When monoclinic Rb2KInBr4 (rubidium potassium indium bromide) (P2/m) is calculated with optB88-vdW, the formation energy from the elements is -1.81 eV per atom.
We ran r²SCAN on tetragonal Tl2PBi (I-42d) and found that its V/N is 33.8 Å³ per atom.
When Hf4InGaN2 (P-6m2) is calculated with LDA, the V/N is 15.4 Å³ per atom.
When rhombohedral InGa4P2Bi3 (R3m) is calculated with AM05 (remark: doubtful: it includes the strain energy of another functional's geometry), the formation energy from the elements is -0.03 eV per atom.